compound & space group & method & enthalpy of formation [eV per atom] \\
\hline
Hf3TaFe4 & P4/mmm & PBEsol & -0.30 \\